crystal; symmetry; functional; result
Ag3Br8Ir; R-3m; r2SCAN+rVV10; "average Bader charge of Ag 0.58 e; average Bader charge of Ir 0.79 e; average Bader charge of Br -0.32 e"
AgBi3O6; P21/c; r²SCAN; "average Bader charge of Ag 0.71 e; average Bader charge of Bi 2.13 e; average Bader charge of O -1.18 e"
C17H9Cl2NO3Pb; P-1; r2SCAN+rVV10; "average Bader charge of N -1.32 e; average Bader charge of H 0.10 e; average Bader charge of Pb 1.33 e; average Bader charge of C 0.23 e; average Bader charge of O -1.15 e; average Bader charge of Cl -0.70 e"
alpha-osmium tetraphosphide; P21/c; r²SCAN; "average Bader charge of Os 0.16 e; average Bader charge of P -0.04 e"